Simulation summary

compound	symmetry	theory	result
MnCrO3(OH)	Pm	r2SCAN	density 4.87 g/cm³; cohesive energy 4.87 eV/atom
HfW8Ga	P4mm	PBE	density 17.29 g/cm³; energy above competing phases 103 meV/atom; cohesive energy 7.62 eV/atom; states at Fermi level 0.43 per eV per atom
LiBaP	P6_3/mmc	LAK	volume 26.1 Å³/atom
W2Te3S	R3m	r2SCAN+rVV10	volume 24.1 Å³/atom